Computed values

GGA-PBE run on trigonal ordered Ta₀.₅Nb₀.₅N (P3̄m1, #164), (101̄0) facet, 7.5 Å film finished: electronic DOS in a window of about ±0.2 eV centered on the Fermi energy = 0.456 states/eV per atom
LDA run on rhombohedral PbSnSb₂ (R3m, #160), (112̄0) facet, 4.1 Å film (remark: doubtful) finished: electronic DOS in a window of about ±0.2 eV centered on the Fermi energy = 0.642 states/eV per atom
GGA-PBE run on rhombohedral NiPt (R3̄m, #166), (112̄0) facet, 6.8 Å film finished: electronic DOS in a window of about ±0.2 eV centered on the Fermi energy = 1.587 states/eV per atom, spin polarization near the Fermi level = -59.04 %, largest local magnetic moment (spin contribution) = 0.883 μB
LDA run on tetragonal TaNbN (P4/nmm, #129), (100) facet, 6.2 Å film finished: electronic DOS in a window of about ±0.2 eV centered on the Fermi energy = 0.803 states/eV per atom
GGA-PBEsol run on cubic hafnium phosphide (HfP) (Fm3̄m, #225), (001) facet, 13.1 Å film finished: electronic DOS in a window of about ±0.2 eV centered on the Fermi energy = 0.483 states/eV per atom
GGA-PBE run on PbSi2Ge3 (I-4m2), (100) surface, 6.2 Å film finished: electronic DOS in a window of about ±0.2 eV centered on the Fermi energy = 0.255 states/eV per atom
GGA-PBEsol run on tetragonal TiVO₄ (P4̄2₁m, #113), (100) facet, 4.6 Å film finished: electronic DOS in a window of about ±0.2 eV centered on the Fermi energy = 0.377 states/eV per atom, spin polarization near the Fermi level = 92.99 %, largest local magnetic moment (spin contribution) = 0.636 μB
PBE+D3(BJ) run on monoclinic BiSb₃Te₆ (Cm, #8) (remark: doubtful) finished: electronic DOS in a window of about ±0.2 eV centered on the Fermi energy = 0.056 states/eV per atom
GGA-PBEsol run on monoclinic MnFe₆ (C2/m, #12), (100) facet, 4.4 Å film finished: electronic DOS in a window of about ±0.2 eV centered on the Fermi energy = 1.353 states/eV per atom, spin polarization near the Fermi level = -12.96 %, largest local magnetic moment (spin contribution) = 2.672 μB
GGA-PBEsol run on orthorhombic ordered Zr₀.₅Ti₀.₅Si₂ (F222, #22), (110) facet, 6.4 Å film finished: electronic DOS in a window of about ±0.2 eV centered on the Fermi energy = 0.558 states/eV per atom
GGA-PBE run on NbIr3 (Pm-3m), (111) surface, 4.5 Å film finished: electronic DOS in a window of about ±0.2 eV centered on the Fermi energy = 1.260 states/eV per atom
GGA-PBEsol run on tetragonal lithium iron arsenide (LiFeAs) (P4/nmm, #129), (100) facet, 7.6 Å film finished: electronic DOS in a window of about ±0.2 eV centered on the Fermi energy = 0.710 states/eV per atom, spin polarization near the Fermi level = -30.81 %, largest local magnetic moment (spin contribution) = 2.123 μB
LDA run on CoAuSi2 (Pmc21), (110) surface, 9.0 Å film finished: electronic DOS in a window of about ±0.2 eV centered on the Fermi energy = 0.391 states/eV per atom
GGA-PBEsol run on monoclinic CoAl₅ (P2/m, #10) finished: electronic DOS in a window of about ±0.2 eV centered on the Fermi energy = 0.385 states/eV per atom, modulus of rigidity (Hill average) = 60.17 GPa, modulus of elasticity (Hill average) = 152.9 GPa, Poisson's ratio ν_H in the Hill approximation = 0.271, longitudinal sound speed in the polycrystalline material = 7.157 km/s, polycrystalline transverse sound velocity = 4.013 km/s
GGA-PBE run on rhombohedral RhCo (R3̄m, #166) finished: electronic DOS in a window of about ±0.2 eV centered on the Fermi energy = 1.410 states/eV per atom, average Fermi velocity = 3.524 10⁵ m/s, spin polarization near the Fermi level = -38.58 %, largest local magnetic moment (spin contribution) = 1.998 μB
LDA run on B2 MgAg (Pm-3m), (110) surface, 7.0 Å film finished: electronic DOS in a window of about ±0.2 eV centered on the Fermi energy = 0.462 states/eV per atom